DFT results

Calculations on Sr4ZrPb3O12 in P-1, no. 2 with HISS yield a calculated VBM–CBM gap of 2.77 eV.

Calculations on InGa3P2Sb2 in P3m1 with HISS (remark: doubtful) yield a calculated VBM–CBM gap of 0.32 eV.